Calculated properties

[r2SCAN+rVV10] RuTeSe in P2_13: magnetization M = 0.00 μB per atom
[a learned potential, harmonic, on a structure that the potential relaxed and DFT didn't] (NO)(CO2)(BF4) in P2_1/m: MLIP-predicted lowest ω_opt(Γ) (< 0 if imaginary) = 31 cm⁻¹, maximum phonon frequency at Γ from a machine-learned interatomic potential (no NAC) = 2406 cm⁻¹, lowest phonon frequency at cell-doubling wavevectors from a machine-learning potential (negative if imaginary) = -14 cm⁻¹, highest phonon frequency from a machine-learned interatomic potential = 2440 cm⁻¹
[r2SCAN] ScAg3 in I4/mmm, (100) face: WF = 3.87 eV
[r2SCAN+U] γ′-vanadium pentoxide, temperature: 300: lattice thermal conductivity along the most conductive direction at 300 K (BTE, r2SCAN+U) = 3.44 W/(m K), orientation-averaged κph at 300 K with all elements monoisotopic (Boltzmann transport, r2SCAN with a Hubbard U correction) = 2.13 W/(m K), Γ_4ph/Γ_total of heat-carrying phonons at 300 K (r2SCAN+U, BTE) = 20.2 %, thermal-conductivity-weighted median phonon mean free path Λ50 at 300 K (Boltzmann transport, r2SCAN with Hubbard U) = 4.0 nm, BTE-calculated LTC along the a axis at 300 K using r2SCAN+U = 1.26 W/(m K), κ_lat,b (300 K, BTE, r²SCAN+U) = 3.44 W/(m K) [lab value: V2O5 (Pmmn): thermal conductivity = 4.4 W/(m K) (298 K)]
[Meep, on r2SCAN+rVV10] HfRu2Ir2Ga3 in I-42d: contrast for dense lines and spaces on the mask = 96.3 %, mask-induced best-focus difference between two pitches = 5.6 nm
[r2SCAN] NaCd2AlTe4 in Pmn2_1: optical permittivity ε_opt = 6.15
[r2SCAN] CuAl4As3TeSe in Imm2: bulk elastic modulus = 71 GPa
[r2SCAN] Na2TiMoO6 in R3: density = 4.21 g/cm³, E_compound − E_competing phases = 53 meV atom⁻¹, cohesive energy Ec = 5.46 eV/atom